First-principles data

BaHgAsF in P4/nmm (P = 3 GPa) was studied in PBEsol, where its calculated band-gap energy equals 0.00 eV.
Within PBEsol, stannite-type Cu$_2$CdSnTe$_4$ (-2.4% equibiaxial strain in (110)) is found to have an average volume per atom of 28.6 A^3/atom.